Calculated properties

crystal & space group & case & method & result \\
\hline
MoS$_3$Cl & C2, no. 5 & - & DD-r2SCANH with spin-orbit coupling & difference between the lowest direct and fundamental band gaps (E$_{dir}$ − E$_g$) in DD-r2SCANH 0.20 eV \\
GaAs–40% GaP solid solution with 10^17.9 cm⁻³ Be doping, grown at 1000 °C (anion share 0.5) & - & - & r2SCAN & log₁₀(p/cm⁻³) 17.83; acceptor level E$_A$ 0.0278 eV; chemical-potential supersaturation -1.25 eV \\
BaCa4Sb3 & P-31m & (0001) surface & DFT-PBE & γ$_{surf}$ 0.37 J/m² \\
LaZnSb2 & P4/nmm & (112) surface & PET-MAD (on structures that it relaxed, not DFT) & dissociative adsorption barrier of gas-phase NH$_3$ (MLIP, on MLIP-relaxed structures) 0.27 eV; energy barrier for NH$_3$(ads) dissociation from a machine learning force field (MLFF), with structures optimised by the same model 1.30 eV \\